| formula | space group | case | theory | remark | result |
|---|---|---|---|---|---|
| amorphous InGaZnO4 with 6.9 OH per nm² | - | tetrakis(dimethylamido)hafnium adsorbed on a full inhibitor layer of aniline (bound by aniline + OH* → C6H6N* + H2O; 4.3 per nm²), less one molecule per cell,, 1.16 nm² cell | transition-state theory on r2SCAN+rVV10 | not checked against measurements; one patch of a glass that a learned potential made; the slab has a lower form; with estimated vibrations | k_B T² d ln k_des/dT for molecular desorption at 250 °C 0.80 eV; log10 of the pre-exponential factor for molecular desorption in s⁻¹ at 250 °C 19.1; log10 of the molecular desorption rate constant in s⁻¹ at 150 °C 9.5; log10 of the molecular desorption rate constant in s⁻¹ at 250 °C 11.4; log10 of the molecular desorption rate constant in s⁻¹ at 350 °C 12.6 |
| vacant O site at the 180° domain wall lying in the (100) plane of the polar o-phase (Pca2₁) of Hf0.5Zr0.5O2 | - | wall propagation with each O staying in its own cation tetrahedron, tetragonal mode unflipped, zero polar-layer shift, (001)-layered cations, defect charge +2, 4-fold O site at (0.25, 0.25, 0.25) of the nonpolar prototype cell, areal defect density 1/(51 Å²) | r2SCAN+rVV10 | not checked against measurements; the periodic cell distorts the wall's potential step; the wall slides freely from some places; the fixed cell favours places midway through a step; depends on the cell's width; uncorrected for its images' field, which can attract the wall | maximum cumulative energy rise as the domain wall passes the defect, easier direction 0.829 eV; overall DW propagation barrier across the defect site (harder direction) 0.868 eV |
| oxygen vacancy (V_O) in the vicinity of the β-Ga2O3(-201)/amorphous Al2O3 interface | - | 4.4 Å into the amorphous Al2O3 from interface 2, at a site bonded to 3 Al, Fermi level at the VBM of β-Ga2O3, against O2 molecules | HISS | one site in one model; a nearby site is lower; a lower state of another sort isn't counted; a lower structure may be missing; not checked against measurements | formation energy of the +2 charge state -3.18 eV |
| B at the coincidence interface of Rh(111) with O-terminated α-quartz SiO2(0001) | - | one solute atom per 0.81 nm², matched at 13:4 surface cells, rotated by 13.9°, SiO2 strained by -1.5% and -1.5% | RPBE | the same calculation in r2SCAN missed its lab check; an idealized interface, with no sites tried inside the SiO2; the fracture surfaces are metastable; the bare oxygen-rich face may have a lower form | Rice-Wang change in cleavage work per impurity atom (negative when embrittling), impurity left on the Rh side of the cleaved interface 1.12 eV |
| near-interface Si dangling bond with two C and one N back-bonds at nitrided SiO2 on 4H-SiC(11-20) | - | 0.6 Å into the 4H-SiC from interface 1, total charge 0, reaction: Si-H → bare Si + H on a nearby anion | DFT-HSE06 | one path at one site in one model; this method missed its lab check | E_a (forward) 2.89 eV |
| RuCp2 adsorbed on α-cristobalite SiO2(101) with 4.9 single silanols per nm² | - | coverage 0.61 × 10¹⁴ cm⁻², molecular state | HSE06-D3//r2SCAN+rVV10 | the same calculation in r2SCAN+rVV10 missed its lab check | adsorption energy (negative if bound) -0.86 eV |
| In-P bond-breaking step in wet etching of InP (modeled by the In(OH)2(H2O)-PH2 cluster) by liquid water | - | no further explicit waters, etchant at 1 mol/L, hydrolysis | LC-ωPBE-D3(BJ)/SMD//B3LYP-D4 | this method missed its lab check; includes the metal's uptake of water; the metal may hold too few waters | relative Gibbs energy of the pre-reactive complex (25 °C, separated reactants as zero) 6.5 kJ mol⁻¹; relative free energy of the TS (In-O formation, In-P cleavage and H transfer, separated reactants = 0, 25 °C) 132.5 kJ mol⁻¹; ΔG of the product complex vs. separated reactants (25 °C) 42.3 kJ mol⁻¹ |
| hexagonal Zr2PbC | P6_3/mmc, hexagonal | structure optimized with r2SCAN | DFT-HSE06 | - | ρ₀λ product along a (constant mean free path approximation) 10.8 ×10⁻¹⁶ Ω m²; product of bulk resistivity and electron mean free path for current along c, with constant mean free path 35.2 ×10⁻¹⁶ Ω m²; resistivity scaling figure of merit ρλ (constant-λ approximation, from orientation-averaged σ) 14.0 ×10⁻¹⁶ Ω m² |
| amorphous Ga2O3 | - | Ga atom (bonded to 4 O; 3.45 Å from the defect) at an O vacancy holding one H (charge -1; as H on metal; the missing O was bonded to 3 Ga; nearest metals Ga at 1.1 Å, Ga at 1.6 Å, Ga at 2.5 Å, Ga at 3.1 Å and Ga at 3.4 Å) | HSE06 on r2SCAN geometries | such values missed their lab check; a learned potential made the glass; metals trap two of the electrons, and in HSE06 such forms are almost never as stable as charge +1 | C_Q (e²qQ/h) of ⁷¹Ga 27.1 MHz |
| CaF2 | Fm-3m | P on Ca's site | r2SCAN with HSE06 band edges | the host's gap may be too narrow | (+/0) CTL above the VBM 5.57 eV; (+/0) CTL below the CBM 3.88 eV; (0/-) CTL above the VBM 6.29 eV; (0/-) CTL below the CBM 3.16 eV; (-/2-) CTL above the VBM 6.74 eV; (-/2-) CTL below the CBM 2.71 eV |
| gaseous WO2Et2 | - | name: diethyldioxotungsten | binary-encounter-Bethe (BEB) theory on Hartree-Fock orbitals with an ωB97M-V threshold | not checked against measurements; Hartree-Fock's electronic state may differ from DFT's | peak electron-impact TICS 16.8 Å²; E(σ_max) for electron-impact ionization 83 eV |
| the reaction Co(CO)3(NO)* → Co(CO)2(NO)* + CO* on Si-terminated CoSi2(111) precovered with 16.1 Si per nm² | - | 1.12 nm² cell | harmonic transition-state theory on optB88-vdW//rev-vdW-DF2 | the same calculation in rev-vdW-DF2 missed its lab check on clean surfaces' barriers | log₁₀ of the forward rate constant k_f (s⁻¹) at 200 °C 2.0; log₁₀ of the forward rate constant k_f (s⁻¹) at 300 °C 4.0; log₁₀ of the forward rate constant k_f (s⁻¹) at 400 °C 5.4; log10 k_b (s⁻¹ per site, unit coverages) at 300 °C 8.6; log10 of the reactive sticking coefficient at 300 °C -6.7 |
| Si(100)-(2×1), with one Cl on each dimer atom | - | etch step (*Si)2(*SiCl)SiCl + HCl(g) → (*Si)2SiCl2 + *SiHCl (HCl breaking the Si-Si dimer bond), 1.18 nm² cell | r2SCAN+rVV10 | - | bond distance of the new Si–Cl bond in the final state 2.07 Å; bond distance of the new Si–H bond in the final state 1.50 Å |
| cubic nickel monoaluminide | Pm-3m, cubic | freestanding 3.04 nm thick membrane with (110) surface orientation, made, at 300 K, for charge transport in the [001] direction in a slab of 15 atomic planes | PBEsol on rescaled r2SCAN geometries | not checked against measurements | ballistic conductance divided by width (G_b/W) 37.5 G₀/nm; Sharvin conductance per unit cross section G_Sh/A 0.957 ×10¹⁵ S/m²; ballistic conductance per unit area relative to bulk 0.962; conductivity normalised by its bulk value at the same constant τ 0.850 |
| F⁻ + MoH2F⁺ (rearranged) ion-pair channel of gas-phase MoH2F2 under electron impact | - | - | r2SCAN-D4//ωB97X-D3(BJ) | not checked against measurements; a ground state's spin is unsure | thermochemical threshold at 0 K 10.59 eV |
| 2H-WS2 (P63/mmc) substitutionally doped with phosphorus to 3.7×10²⁰ cm⁻³ (1% of the sulfur sites) | - | bulk layered crystal, periodic array of neutral dopants, at the undoped r2SCAN+rVV10 lattice, site symmetry 3m | r2SCAN+rVV10 | not checked against measurements | mean nearest-neighbour distance of phosphorus 2.433 Å; P off-center displacement 0.05 Å; average nearest-neighbor distance of the replaced atom in the undoped crystal 2.409 Å |
| HCl* dissociation into Cl* and H* on I-covered Rh(111) (6.0 I atoms nm⁻²) | - | 1.01 nm² of surface per periodic cell | harmonic transition-state theory on rev-vdW-DF2 | this method missed its lab check on clean surfaces' barriers | log₁₀ of the forward rate constant k_f (s⁻¹) at 200 °C 10.8; log₁₀ of the forward rate constant k_f (s⁻¹) at 300 °C 10.9; log₁₀ of the forward rate constant k_f (s⁻¹) at 400 °C 11.1; log10 k_b (s⁻¹ per site, unit coverages) at 300 °C 6.7 |
| one Ni atom on a free-standing trigonal-prismatic (1H) MoS2 monolayer with two adjacent S top-bottom pairs missing | - | as adsorbed, periodic sheet model with 77 atoms | HSE06+rVV10 on r2SCAN+rVV10 geometries | - | HOMO level, with the atom-side vacuum level as zero -6.09 eV; lowest unoccupied level relative to vacuum on the atom side -4.89 eV |
| interstitial hydrogen near the interface between amorphous Al2O3 and the underlying amorphous SiO2 | - | depth of 2.5 Å in amorphous Al2O3 from interface 2, 1 O neighbor(s) in charge state +1, 2 Al neighbor(s) in charge state -1 | DFT-r2SCAN | one site in one model; its depth differs with its charge; the same calculation in HSE06 missed its lab check | disproportionation energy U_eff for 2 D^q → D^(q+1) + D^(q−1), q = 0 -2.94 eV |
| layered hexagonal (held flat) GaN with B on 2.08% of the cation sites | - | stress-free, one quasi-random Ga47BN48 cell | r2SCAN+rVV10 | not checked against measurements | energy relative to the wurtzite phase 481.3 meV per formula unit |
| reaction N2H4* + I* → NH2NH* + HI* on the Mo(321) surface | - | - | harmonic transition-state theory on RPBE//rev-vdW-DF2 | - | log10 of the forward rate coefficient in s⁻¹ per surface site at 200 °C, for unit coverages of the reactants -5.0; log10 of the forward rate coefficient in s⁻¹ per surface site at 300 °C, for unit coverages of the reactants -1.9; log10 of the forward rate coefficient in s⁻¹ per surface site at 400 °C, for unit coverages of the reactants 0.4; log10 k_b (s⁻¹ per site, unit coverages) at 300 °C 9.5 |
| 4-formula-unit SrTiO3 perovskite supercell with 1 Hf substituted for Ti | - | (001) film coherently strained to SrRuO3, space group P1 | DFT-PBEsol | not checked against measurements; functionals give different space groups; for one orientation of the dopants | lowest Γ-point optical phonon frequency (20-atom cell, no LO-TO splitting) 30 1/cm; max. optical phonon freq. at Γ (20-atom cell, no NAC) 832 1/cm |
| Al(C2H5)Br on the Al-terminated (110) surface of Al3Ta | - | - | RPBE//rev-vdW-DF2 | the same calculation in rev-vdW-DF2 missed its lab check | ΔE_f [Al(s), HBr(g), CH4(g), H2(g) reference] 0.08 eV |
| cubic iridium | Fm-3m, cubic | P_i, minimum-energy position, CN = 6 (P–Ir), via dissociation of PH3 into dissolved P and free H2 | DFT-r2SCAN | not checked against measurements; the small cell strains the interstitial, raising its energy | E_sol (no ZPE) 3.30 eV; heat of solution with zero-point correction 3.15 eV |